Computed values

trigonal CdPbS2 (space group P3m1, No. 156) by HSE06@PBE → calculated smallest direct gap 2.493 eV
2H-WSe2 (space group P63/mmc), at 6 GPa by LDA → lowest optical phonon at the zone centre (negative if imaginary) 39.62 cm⁻¹